| compound | case | functional | remark | segregation energy from the film's middle (negative if favorable) [eV per Gd] |
|---|---|---|---|---|
| isolated slab with 6 metal-atom layers built from bulk ferroelectric Pca21 Hf₀.₅Zr₀.₅O₂ in the (010) orientation | polar axis c, Hf and Zr in alternate planes, 2×1 cell, bare, doped with 2 Gd for Hf and 1 O vacancy per 53 Å² cell, dopants in the second cation layer | one-shot HSE06 on r²SCAN+rVV10 orbitals and geometries | the same calculation in r2SCAN+rVV10 missed its lab check; includes a move of the O vacancy to the surface; the doped film is only metastable with the dopants in the middle; includes a rearrangement of a face with the dopants in the middle | 0.039 |